Simulation summary

A free-standing 0.63 nm thick (100) film of Mo [Im-3m] (4 atomic planes, ordered array of 10.1 Cl adatoms per nm² on the upper surface) was studied in DFT-r2SCAN, where its Fermi-level DOS normalized per conductor atom equals 0.535 states/(eV atom).